Computed values

We ran PBE0-D3(BJ)//ωB97X-D3(BJ) on the gas-phase dissociative ionization e⁻ + MoCl(CO)2 → Mo(CO)2⁺ + Cl + 2 e⁻ (remark: not checked against measurements; a ground state's spin is unsure) and found that its thermochemical threshold energy at 0 K is 11.38 eV.

We ran DFT-r2SCAN on an O atom (bonded to 1 In, 1 Ga and 1 Zn; 2.64 Å from the defect) at interstitial H (charge -1; as a hydroxyl; nearest metals Ga at 2.2 Å, Zn at 2.2 Å, Ga at 2.5 Å, Zn at 2.6 Å and In at 3.1 Å) in In-Ga-Zn oxide (amorphous, 4:2:3 metal atomic ratio) (remark: such values missed their lab check; a learned potential made the glass; metals trap two of the electrons, and in HSE06 such forms are almost never as stable as charge +1; includes a lasting rearrangement of the glass) and found that its quadrupole coupling C_Q of ¹⁷O is 4.45 MHz and its field-gradient asymmetry η is 0.50.

We ran B2GP-PLYP-D3(BJ)//ωB97X-D3(BJ) on the gas-phase dissociative ionization e⁻ + ZnH(iPr) → Zn(iPr) + H⁺ + 2 e⁻ (remark: not checked against measurements) and found that its thermochemical threshold energy at 0 K is 16.71 eV.

We ran r2SCAN+rVV10 on a vacuum-separated ZrO₂ (100) slab containing 6 cation planes and constructed from the non-centrosymmetric orthorhombic structure (space group Pca2_1) (polar axis c, with 2 NH3 taken up on each face per 26 Å² cell) (remark: not checked against measurements) and found that its mean bond length of NH3 bound to 1 cation (at the surface) is 2.49 Å, its mean Bader charge of NH3 bound to 1 cation (at the surface) is 0.01 e, its mean bond length of O bound to 2 cations (at the surface) is 2.05 Å, its mean Bader charge of O bound to 2 cations (at the surface) is -1.31 e, its mean bond length of O bound to 3 cations (at the surface) is 2.12 Å and its mean Bader charge of O bound to 3 cations (at the surface) is -1.33 e.

We ran HSE06 on r2SCAN geometries on a Zn atom (bonded to 4 O at 1.92 to 2.09 Å) in amorphous In-Zn oxide (In:Zn = 1:2) (defect-free, quenched sample 2) (remark: such values missed their lab check; a learned potential made the glass) and found that its quadrupole coupling C_Q of ⁶⁷Zn is 21.5 MHz.

We ran r2SCAN on HSE06 geometries on the point defect Zn_Si in diamond cubic Si in Fd3̄m (charge 0, spin 1, about C3v symmetry, nucleus: Si with 4 Si at 2.35 to 2.36 Å, 6.01 Å from the atom with the most spin, mean of 3 alike) (remark: the ground state is unsure; sensitive to the k-mesh) and found that its net spin on the atom (in its Voronoi cell) is 0.022 electrons.

We ran CCSD(T)//PBE0-D3(BJ) on the gas-phase reaction ZrCp2Me2 + NH3 → ZrCpMe2(NH2) + CpH (remark: not checked against measurements) and found that its reaction enthalpy at 298 K is 114.4 kJ/mol.

When the point defect N_O in indium gallium zinc oxide InGaZnO₄ in P2/m (with its cations ordered, on the O site with 2 Ga + 2 Zn neighbours at a mean 2.03 Å, net spin 1 μB at charge 0 and 0 μB at charge -1) is calculated with DFT-HSE06 (remark: such barriers missed their lab check, and real ones can be far lower), the classical capture barrier from the configuration-coordinate curves (electron capture at charge 0) is 0.02 eV, the Marcus capture barrier (electron capture at charge 0) is 0.01 eV, the classical capture barrier from the configuration-coordinate curves (hole capture at charge -1) is 0.54 eV and the Marcus capture barrier (hole capture at charge -1) is 0.24 eV.

When a free-standing 1.42 nm thick (111) film of Al3Sc in Pm-3m (6 atomic layers, 300 K, current along [10-1]) is calculated with PBEsol on rescaled r2SCAN geometries (remark: not checked against measurements), the ballistic conductance per width (Fermi level shifted by -0.2 eV) is 8.59 G₀/nm, the ballistic conductance per width (Fermi level shifted by -0.1 eV) is 7.36 G₀/nm, the ballistic conductance per width (Fermi level shifted by +0.1 eV) is 7.13 G₀/nm and the ballistic conductance per width (Fermi level shifted by +0.2 eV) is 6.79 G₀/nm.

We ran rev-vdW-DF2 on CH₂CCHCCH adsorbed on the Mo(110) surface (remark: this method missed its lab check) and found that its adsorption energy (negative if bound) is -6.00 eV and its formation energy (against CH4(g) and H2(g)) is 3.36 eV.

When the binding of the HO₂⁻ anion to [La(HO₂)(H₂O)₇]²⁺ yielding [La(HO₂)₂(H₂O)₅]⁺ + 2 H₂O in water (ligand, in any protonation state: peroxide) is calculated with PBE0-D3(BJ)/SMD//B3LYP-D4 with no outer waters (remark: the same calculation in ωB97M-V/SMD missed its lab check; the method's mean absolute error on like measurements is 8.8 log units), the log10 of the binding constant at 25 °C is 8.8.

When indium-doped wurtzite AlN (16.7% of cation sites) ((0001) film at +3% biaxial strain, one quasi-random Al40In8N48 cell, single domain) is calculated with DFT (LDA) (remark: not checked against measurements), the piezoelectric constant e33 is 2.06 C/m², the piezoelectric constant e31 is -0.49 C/m², the piezoelectric constant e15 is -0.21 C/m² and the piezoelectric constant e31,f of a clamped film is -1.27 C/m².

We ran B3LYP-D4/C-PCM on the oxidation of the Si–Si bond in the silicon cluster model SiH₂(OH)–SiH₂F by aqueous peracetic acid (3 further explicit waters, etchant at 1 mol/L, multistep oxidation) (remark: this method missed its lab check) and found that its Gibbs energy rise at 25 °C (between the two points that set ωB97M-V's barrier) is 49.1 kJ/mol.

When CH3C(O)CHCHCHC adsorbed on Ru(0001) is calculated with RPBE//rev-vdW-DF2 (remark: the same calculation in rev-vdW-DF2 missed its lab check), the formation energy (against CH4(g), H2O(g) and H2(g)) is 7.20 eV.

When the gas-phase reaction Pt(MeCp)Me3 + NH3 → Pt(MeCp)Me2(NH2) + CH4 is calculated with PBE0-D3(BJ) (remark: not checked against measurements), the reaction enthalpy at 298 K is 19.6 kJ/mol and the reaction entropy at 298 K and 1 bar is -22 J/(mol K).

We ran PBEsol on HSE06 geometries on B on Si's site next to C on O's site in α-quartz SiO2 in P3221 (charge -1, spin 1, about C1 symmetry) and found that its net spin on all the B atoms is 0.01 electrons, its net spin on all the C atoms is 1.60 electrons, its net spin on all the O atoms is 0.28 electrons and its net spin on all the Si atoms is 0.11 electrons.

We ran r2SCAN-D4/SMD//B3LYP-D4 with 12 explicit outer waters on the aqueous acid–base equilibrium [HfCl₂(OH)₂(H₂O)₂] ⇌ H⁺ + [HfCl₂(OH)₃(H₂O)]⁻ (remark: the same calculation in ωB97M-V/SMD missed its lab check; the method's mean absolute error on like measurements is 2.6 log units) and found that its pKa at 25 °C is 2.1.

We ran PBEsol + Boltzmann transport with a constant relaxation time on the nickel phosphide Ni₁₂P₅ in I4/m (r2SCAN structure) (remark: the same calculation in r2SCAN missed its lab check on Hall coefficients for a constant mean free path) and found that its ordinary weak-field Hall coefficient at 295 K (negative if electron-like) (field along a) is 4.46 ×10⁻¹⁰ m³/C, its ordinary weak-field Hall coefficient at 295 K (negative if electron-like) (field along c) is -0.440 ×10⁻¹⁰ m³/C and its ordinary weak-field Hall coefficient at 295 K (negative if electron-like) (averaged over directions) is 2.83 ×10⁻¹⁰ m³/C.

We ran RPBE//r2SCAN+rVV10 on the reaction H* + H* → H2(g) (recombinative desorption) at the two atoms of one dimer (Si-H and Si-H) on Si₀.₇₅Ge₀.₂₅(001)-(2×1) at the Si in-plane lattice parameter (ε = −1.0%), otherwise clean (2.36 nm² cell) (remark: not checked against measurements; one random arrangement of the alloy) and found that its reaction energy (to the separated products) is 1.59 eV, its reaction energy (to the adsorbed products, before desorption) is 1.61 eV and its desorption energy of the gaseous product is -0.02 eV.

When Si–O bond scission in aqueous Si(OSiH₃)₂F-OSiH₃, a molecular model of SiO₂, by H2O with the aid of HF (3 further explicit waters, etchant at 1 mol/L, associative path) is calculated with PBE0-D3(BJ)/SMD//B3LYP-D4 (remark: this method missed its lab check), the Gibbs energy of the reactant complex relative to the separated reactants (25 °C) is 30.2 kJ/mol, the Gibbs energy of the first transition state relative to the separated reactants (Si-O forms, 25 °C) is 62.6 kJ/mol, the Gibbs energy of the intermediate relative to the separated reactants (adduct, 25 °C) is 52.3 kJ/mol, the Gibbs energy of the second transition state relative to the separated reactants (Si-O breaks and 3 H transfers, 25 °C) is 70.0 kJ/mol and the Gibbs energy of the product complex relative to the separated reactants (25 °C) is 36.3 kJ/mol.

We ran r2SCAN+rVV10 on polar o-phase HfO₂ with Zr on 75% of cation sites, the dopants occupying neighbouring cation planes one after another, perpendicular to the Pca2_1 c axis (stress-free, Zr24Hf8O64 cell, uniform polarization reversal with oxygen crossing the cation planes, through Pbcm) (remark: not checked against measurements) and found that its switching barrier is 138.9 meV per formula unit, its energy of the reversed state relative to the start, with the dopants left in place is 0.0 meV per formula unit and its spontaneous polarization (half the charge switched along c) is 66.9 μC/cm².

We ran PBEsol on HSE06 geometries on a nearest-neighbor Al_Ti–V_O pair in rutile TiO₂ in P4₂/mnm (charge 0, spin 1/2, about C1 symmetry, nucleus: O with 2 Ti at 1.81 to 2.08 Å and 1 Al at 1.86 Å, 2.08 Å from the atom with the most spin) and found that its isotropic ¹⁷O hyperfine coupling a is 1.95 MHz, its axial ¹⁷O hyperfine coupling b (A∥ = a + 2b) is -0.70 MHz, its quadrupole coupling eQVzz/h of ¹⁷O is 1.67 MHz and its net spin on the atom (in its Voronoi cell) is 0.006 electrons.

When the point defect Ta_Si in 3C-SiC (charge +1) is calculated with r2SCAN + T-matrix (remark: not checked against measurements; the defect's scattering is probably a little low; a weak resonance can come from the cell's size), the resonant phonon-scattering frequency is 3.9 THz.

We ran optB88-vdW//rev-vdW-DF2 on a (110) slab of Cu-Al compound CuAl₂ in I4/mcm (outer planes as cut: Al/Cu2/Al/Al2 at depths of 0.0/0.8/1.6/2.9 Å, axes: 6.0 × 6.0 × 4.9 Å) (remark: not checked against measurements) and found that its work function is 4.49 eV.

When interstitial fluorine in amorphous gallium zinc oxide (Ga:Zn = 5:1) (charge -1, as a fluoride ion, with F bonded to Ga at 1.93 Å, Ga at 2.18 Å) is calculated with DFT-r2SCAN (remark: a learned potential made the glass), the highest harmonic wavenumber of the defect's atoms, with the host held is 415 cm-1 and the Bader charge of that F is -0.80 e.

We ran r2SCAN-D4/SMD//B3LYP-D4 with 12 explicit outer waters on the reaction [Hf(OH)₄(H₂O)₂] + C₅H₈O₂ ⇌ [Hf(C₅H₇O₂)(OH)₃(H₂O)] + 2 H₂O in aqueous solution (ligand, in any protonation state: acetylacetonate) (remark: not checked against measurements, and ωB97M-V/SMD's mean absolute error on binding constants is 1.8 log units) and found that its log10 of the equilibrium constant at 25 °C is 10.1.

When the tetragonal (P42/nmc) phase of Hf₀.₅Zr₀.₅O₂ doped with Ca on 3.12% of cation sites, with 1.56% of the O sites vacant for charge compensation (stress-free, one quasi-random Zr16Hf15CaO63 cell) is calculated with DFT (LDA) (remark: the same calculation in r2SCAN+rVV10 missed its lab check), the energy relative to the polar Pca21 phase is 20.0 meV per formula unit.

When H₃PO₄ attack on a Ga(OH)₂(H₂O)-OGa(OH)₂(H₂O) cluster representing Ga₂O₃ with Ga–O bond rupture in aqueous medium (3 further explicit waters, etchant at 1 mol/L, a path on which the metal first binds the new group) is calculated with LC-ωPBE-D3(BJ)/SMD//B3LYP-D4 (remark: this method missed its lab check; the metal has fewer neighbors than in many solids, so may react far more easily than its film; the metal may hold too few waters; ωB97M-V's barriers on metals are below measured ones; forms with a further bridge, which can be much lower, were left out), the Gibbs energy barrier at 25 °C (largest rise from the reactants or any minimum reached first) is 30.1 kJ/mol and the log10 of the Eyring rate per bond in s⁻¹ (25 °C, 1 mol/L of etchant) is 7.5.

When the reaction Mo(CO)5* + H2 → Mo(CO)5(H2) (which leaves the surface) on β-Si3N4(0001) with 6.0 OH and 6.0 NH per nm², carrying the product of Mo(CO)6 → Mo(CO)5* + CO (1.50 nm² cell, gas at 10 Pa) is calculated with transition-state theory on HSE06-D3(BJ)//r2SCAN+rVV10 (remark: not checked against measurements; the saddle may be that of another motion; the slab has a lower form), the log10 of the net rate per site in s⁻¹, ignoring competing reactions (150 °C) is -2.8, the log10 of the net rate per site in s⁻¹, ignoring competing reactions (250 °C) is -1.4, the log10 of the net rate per site in s⁻¹, ignoring competing reactions (350 °C) is -0.4 and the log10 of the net rate per site in s⁻¹, ignoring competing reactions (450 °C) is 0.3.

We ran DFT-r2SCAN on single-layer SnTe with the SnS-type structure (at +1% biaxial strain, in a form with the cell's two metals shifted opposite ways, on the polar form's lattice) (remark: not checked against measurements) and found that its energy relative to the polar form is 57.22 meV per 4-atom cell.

We ran r2SCAN on r2SCAN+rVV10 geometries on a freestanding polar orthorhombic (Pmn2_1) HfO₂ (011) slab with 5 cation layers (indexed on a 3.4 × 5.1 × 3.8 Å cell, at +1.5% biaxial strain, bare) (remark: not checked against measurements) and found that its energy of the equally strained crystal that it was cut from relative to the bulk monoclinic (P21/c) phase without strain is 135.4 meV per cation and its vacuum level at the polarization's positive face minus that at its negative face is 0.00 eV.

When Ir in Fm3̄m (under a constant hydrostatic tension of 2 GPa, in tension along [111], other stresses relaxed, stress and strain counted from the hydrostatic state) is calculated with DFT-r2SCAN, the true tensile stress (at 1% tensile strain) is 6.30 GPa, the true tensile stress (at 2.5% tensile strain) is 14.9 GPa and the true tensile stress (at 5% tensile strain) is 26.9 GPa.